DFT results

Calculations on orthorhombic strontium tin oxide (Sr2SnO4) (space group Cmce) with GGA-PBEsol yield a static dielectric constant of 22.

Calculations on rhombohedral indium aluminum nitride (In2Al3N5) (space group R3m) (at 15 GPa) with r²SCAN yield a static dielectric constant of 9.

In experiments on Ge3N4 (phase not stated), the static permittivity is 6.5 (film). With r²SCAN, we obtain for Ge3N4 (space group P31c) (+2.4% biaxial strain in the (11-20) plane) a static dielectric constant of 9.

With r²SCAN, we obtain for monoclinic Sr6STeSe4 (space group C2/m) a static dielectric constant of 11.

In the lab, HfSe2 (P-3m1) shows a static permittivity of 38.2 (in the basal plane, infrared reflectivity). Calculations on monoclinic hafnium selenide (HfSe2) (space group P21/c) with r²SCAN+D3(BJ)-ATM (remark: doubtful) yield a static dielectric constant of 22.

Calculations on orthorhombic Li3TaSe2Te2 (space group Cmm2) (+1.5% uniaxial strain along [010], other dimensions held) with GGA-PBEsol yield a static dielectric constant of 5.

With GGA-PBEsol, we obtain for monoclinic cesium rubidium lithium phosphide (Cs3RbLi2P2) (space group Pm) (-1.5% uniaxial strain along [100]) (remark: doubtful) a static dielectric constant of 15.

With GGA-PBEsol, we obtain for orthorhombic IrAsTe (space group Pca21) (remark: doubtful) a static dielectric constant of 25.

Calculations on orthorhombic HfPb2GeO8 (space group Cmm2) (on the lattice of HfSn2GeO8) with r²SCAN yield a static dielectric constant of 21.

Calculations on tetragonal AgLiCdSiS4 (space group I-4) with GGA-PBEsol yield a static dielectric constant of 9.

With r²SCAN, we obtain for BaCaCdS3 (space group Cmcm) a static dielectric constant of 13.

Calculations on tetragonal copper titanium telluride (Cu4TiTe4) (space group I-42m) with r²SCAN yield a static dielectric constant of 13.